We ran DFT-r2SCAN on Ca₂RhCuGa (space group Imm2, orthorhombic) and found that its σ_abs/V for a small spherical nanoparticle in water at λ = 400–700 nm is 23 μm²/μm³ and its σ_abs/V for a small spherical nanoparticle in water at λ = 700–1350 nm is 7.3 μm²/μm³.